Calculated properties

r²SCAN predicts that the C self-interstitial complexed with the C self-interstitial (C_i–C_i) in 4H-silicon carbide (4H polytype, charge +2, Cs symmetry, local vibrational mode: the 3rd highest of 4) has a harmonic vibrational frequency shift on substituting ¹³C for both ¹²C atoms of the defect of -14.3 1/cm.